Calculated properties

Crystal, Symmetry, System, Method, Remark, Result
Sb5SeY6, No. 12, "As(Sb) defect (site 2 of 3), 1 of 15 replaced", DFT-r2SCAN, -, substitution energy -0.74 eV
Au4PdY, No. 160, -, DFT-PBEsol, -, density of states within about 0.4 eV of the Fermi level 0.425 states/eV per atom
BrCl2Tl, No. 8, -, rVV10, without LO-TO splitting, top optical phonon 222 cm-1
Rb2HOBr, P21/m, "(010) surface, 8.8 Å film", HISS, -, calculated band gap 5.33 eV
C2GeSi2Sn, No. 186, "neutral Sn(Si) defect (3-fold site), 36-atom cell, μ_i = μ_i(pure element)", PET-OMAD-S (machine-learned potential), -, defect formation energy 0.07 eV
ordered Ta0.5Nb0.5P, No. 6, -, DFT-PBEsol, -, calculated band gap 0.00 eV
(110) Ir4Ti4Zr5 surface, No. 87, 22.4 Å thin film, DFT-HSE06, -, work function 3.43 eV
(110) AlCuPt surface, No. 216, 10.2 Å thin film, DFT-r2SCAN, -, work function 4.48 eV
Pd5SnAs2, Immm, -, mBEEF, doubtful: it includes the strain energy of another functional's geometry, energy of formation -0.49 eV/atom
GaMg3Zn8, No. 8, "neutral V(Mg) defect (next to 3 Ga, 1 Mg and 12 Zn), 36-atom supercell", HSE12, -, density of states within about 0.4 eV of the Fermi level 0.236 states/eV per atom
AlAs4Ga5P2, No. 25, "neutral Al(Ga) defect (site 4 of 5), 24-atom supercell", DFT-r2SCAN, -, calculated widest gap near the Fermi level 1.640 eV; calculated gap between filled and empty levels 1.640 eV
ScNb2B6, P6/mmm, "(10-10) surface, 9.3 Å film", DFT-r2SCAN, -, mean distance to the nearest neighbour 1.994 Å; distance between the film's outermost nuclei 7.726 Å; shortest distance between two atoms 1.768 Å
S8Se2Ta2W3, No. 1, "Sb(Ta) defect (site 2 of 2), 1 of 4 replaced", DFT (LDA), "doubtful: the average over energy may be far from the value at the Fermi level itself, and can even change the other way", density of states within about 0.4 eV of the Fermi level 0.265 states/eV per atom
AuCs2H5, No. 107, "Ba(Cs) defect, 1 of 8 replaced", TASK, "doubtful: the moment doesn't fit the electron count, so bands are partly filled on this k-mesh", net spin moment of the cell 0.825 μB; largest spin moment on one atom 0.073 μB
Zr2InC, R-3m, "Ag substituting for In, 1 in 7", PET-MAD-S 1.6 (machine-learned potential), -, substitution energy 1.04 eV
C7GeSi8, No. 38, "B(C) defect (site 1 of 4), 1 of 14 replaced", BEEF-vdW, -, substitution energy 1.00 eV
In3Se4, Fd-3m, -, DFT-HSE06, -, energy of formation -0.55 eV/atom
Al4CuTi, No. 139, "W(Ti) defect, 1 of 4 replaced", rSCAN, -, density of states within about 0.4 eV of the Fermi level 0.557 states/eV per atom
Hf4NbS10, No. 12, "nanosheet, 1-layer-thick film", r²SCAN+D3(BJ), -, cleavage energy 0.36 J/m2
Cu2S4SnZn, No. 121, "Si(Sn) defect, 1 of 4 replaced", DFT-PBEsol, -, calculated gap between filled and empty levels 0.199 eV; calculated widest gap near the Fermi level 0.204 eV
Mo3Zn, No. 223, "neutral H(i) defect, 32-atom host supercell, Mo-rich regime", DFT-r2SCAN, -, defect formation energy 0.06 eV
Hg2S3Se2Zn3, No. 160, "neutral Se(S) defect (site 1 of 3), 40-atom supercell", DFT-r2SCAN, -, calculated widest gap near the Fermi level 0.384 eV; calculated gap between filled and empty levels 0.384 eV
(001) CuGeHf2 surface, No. 11, 14.0 Å thin film, DFT-r2SCAN, -, surface energy 2.31 J/m2
(11-20) CuGe2La2Pd surface, No. 187, 8.6 Å thin film, r²SCAN+SOC, -, calculated band gap 0.00 eV
Au4Cu5Zn, C2/m, -, PET-OMAD-S (machine-learned potential), -, lowest optical phonon at the zone centre (negative if imaginary) 55.71 cm⁻¹
Br6Pb6S2Se, No. 12, -, r²SCAN+rVV10, -, density 6.504 g/cm³; mean distance to the nearest neighbour 3.018 Å; lattice constant a 7.471 Å; lattice constant b 12.94 Å; lattice constant c 10.16 Å; β of the conventional cell 104.2 °
Fe2Pt3, No. 43, -, HSEsol, -, density of states within about 0.2 eV of the Fermi level 0.357 states/eV per atom; spin polarisation near the Fermi level -30.64 %; largest spin moment on one atom 3.614 μB
(110) Au3Ca2Sr surface, No. 123, 5.1 Å thin film, HISS, doubtful, density of states within about 0.2 eV of the Fermi level 0.599 states/eV per atom
Y6Ga2Se9S3, P1, -, DFT-HSE06, -, density 4.881 g/cm³; mean distance to the nearest neighbour 2.563 Å; lattice constant a 6.656 Å; lattice constant b 8.762 Å; lattice constant c 8.847 Å; mean distance from S to its nearest neighbour 2.579 Å
BaHf2O5, No. 12, "Ca(Ba) defect (12-fold site), 1 of 6 replaced", r²SCAN+SOC, doubtful: it includes the strain energy of another functional's geometry, substitution energy 0.55 eV
BaSr2CaSe4, P2/m, "Sb substituting for Se (next to 2 Ba, 1 Ca and 3 Sr), 1 in 16", DD-RSH-CAM, -, net spin moment of the cell 1 μB; largest spin moment on one atom 0.504 μB
Ag7CuRh, No. 44, -, MACE-MPA-0 (machine-learned potential), -, transverse speed of sound in a polycrystal 1.810 km/s; elastic Debye temperature 235.9 K